At the r2SCAN+D3(BJ) level, TaVS$_{5}$ (space group Pmm2) shows a DOS near E$_{F}$ (about ±0.2 eV) of 0.210 states/eV per atom.
At the LDA level, AgCuAl$_{2}$ (space group P4mm) shows a computed band-gap energy of 0.00 eV.